Within r²SCAN, an O vacancy with added H near the interface of amorphous Al2O3 on bixbyite In2O3(001) (0.0 Å into the bixbyite In2O3 from interface 1) (remark: one site in one model; shallow levels aren't counted; the passivant doesn't stay bonded at the defect; a nearby site is lower; a lower state of another sort isn't counted) is found to have an energetically favored charge state for a Fermi energy at the top of the bixbyite In₂O₃ valence band of 3 e and a net charge of the most stable defect state when E_F coincides with E_C of bixbyite In₂O₃ of 1 e.